Simulation summary

[HSE06] Ga7AlAs8 (F-43m), interstitial Mn, an ordered alloy: distance from the Mn atom to its nearest neighbour, As (charge +2) = 2.52 Å, distance from the Mn atom to its nearest neighbour, As (charge +1) = 2.46 Å